DFT results

compound & method & remark & result \\
\hline
orthorhombic SrHfO₃(001)/orthorhombic RuSb₂(110), lattice match 2 & r²SCAN+rVV10 & - & work per unit area to separate the interface into two free surfaces 0.635 J/m²; shortest interfacial contact distance 2.15 Å; interface dipole -0.762 eV \\
R3m NiS(02-21) on Pm-3m ScF3(110) & r²SCAN+rVV10 & this method failed a lab check: work of separation & work per unit area to separate the interface into two free surfaces 0.499 J/m² \\